DFT results

ordered Ta0.5Nb0.5P (space group Imm2, No. 44) / DFT (PBE) / E_form: -1.00 eV/atom
In2Ga2AlAs3P2 (space group Cm, No. 8) / PBE+D3 / E_form: -0.35 eV/atom